First-principles data

- Ni3Al (Pm-3m, #221), I bound to the Al vacancy: r²SCAN (remark: not checked against measurements; run without spin, though r2SCAN would give the crystal moments; the lowest interstitial has a host atom off its site, which may take a high barrier to reach; in the undisturbed crystal it would dissolve less, bind to vacancies much more strongly and perhaps move faster; the small cell strains the interstitial, raising its energy) common logarithm of the vacancy content per matrix atom that puts half of the I in I–vacancy complexes at 100 °C -86.7, common logarithm of the vacancy content per matrix atom that puts half of the I in I–vacancy complexes at 400 °C -47.4, common logarithm of the vacancy content per matrix atom that puts half of the I in I–vacancy complexes at 800 °C -29.2
- PtAl2 (Fm-3m), I trapped at a vacancy of Pt: r²SCAN (remark: not checked against measurements; the lowest interstitial has a host atom off its site, which may take a high barrier to reach; in the undisturbed crystal it would dissolve less, bind to vacancies much more strongly and perhaps move faster) common logarithm of the vacancy content per matrix atom that puts half of the I in I–vacancy complexes at 100 °C -36.7, common logarithm of the vacancy content per matrix atom that puts half of the I in I–vacancy complexes at 400 °C -20.2, common logarithm of the vacancy content per matrix atom that puts half of the I in I–vacancy complexes at 800 °C -12.6